DFT results

- Au2NiIn (space group Pmmm): rev-vdW-DF2 E_form -0.07 eV atom⁻¹
- In₂CdSe₂Te₂ (space group #5), [100] axis strained uniaxially by +3%: PBE direction-averaged hole mass mh (harmonic mean) 0.226 mₑ, total energy per atom referenced to zero strain 3.489 meV per atom, uniaxial tensile stress (negative in compression) 1.161 GPa
- ordered Hf₀.₇₅Zr₀.₂₅O₂ (space group #115): HSE06@PBE calculated min. direct gap 6.334 eV
- ZnSiN₂ (space group #166): vdW-DF2 electron band mass 0.41 mₑ